Crystal	Space group	Case	Method	Remark	Result	experiment
Al3 In5 N8	No. 12	biaxially strained by +1% in the (010) plane	LDA	-	theoretical Eg 1.03 eV	-
Hg4 Se1 Te3	No. 215	using the Cd4Te3Se cell parameters	LDA	-	mean NN distance 2.696 Å; average distance from the Hg site to its 4 nearest neighbors 2.739 Å	-
L11 PtCu	R-3m	at 12 GPa	PBEsol	-	resistivity–mean free path product in the basal plane 6.361 10⁻¹⁶ Ω m²; ρλ along the c-axis 13.85 10⁻¹⁶ Ω m²	-
CdSnSb2	R3m	-	RPBE	-	electronic DOS in a window of about ±0.2 eV centered on the Fermi energy 0.204 states/eV per atom; Fermi-surface average of vF 4.499 10⁵ m/s	-
Al1 Ga2 In1 Sb4	No. 8	-	r2SCAN	-	volume per atom 30.6 Å^3/atom	-
MgH2TeO5	C2/c	-	PBE	doubtful: it includes the strain energy of another functional's geometry	formation energy -1.20 eV atom⁻¹	-
RbBSe3	P21/c	-	PBEsol	-	average electron effective mass 0.90 mₑ	-
Si1 Sn1	No. 216	-	AM05	-	volume per atom 27.1 Å^3/atom	-
Al1 Cu1 S1 Se1	No. 160	-	LDA	-	volume per atom 19.2 Å^3/atom	-
C1 Ge1 W2	No. 166	-	PET-OMAD-S (machine-learned potential)	doubtful: it relaxed to a cell whose proportions differ from the given one's by over 8%	formation energy 0.11 eV atom⁻¹	-
PtCo2Ni	P4/mmm	on the lattice of FeCo2Ni	SCAN	-	net spin moment 1.25 μ_B/atom	-
Hf2 N2 Nb1	No. 160	-	PET-OMAD-S (machine-learned potential)	-	formation energy -1.49 eV atom⁻¹	-
As2 Cu1 Ga1 Rb1	No. 115	at 2 GPa	LDA	-	volume per atom 24.0 Å^3/atom	-
Cs	Im-3m	-	PBEsol	-	C44 1.48 GPa; Poisson's ratio νH in the Hill approximation 0.349	C44 1.48 GPa (bcc, single crystal, 78 K), Poisson's ratio 0.295 (bcc, 298 K)
BaTiAu4Al4	P4mm	-	PBE	-	net spin moment 0.09 μ_B/atom	-
Al4 As1 P1 Sb2	No. 1	-	PW91	doubtful: it includes the strain energy of another functional's geometry	total energy with respect to the Pm configuration with 46% unlike-atom pairs 5.007 meV per atom	-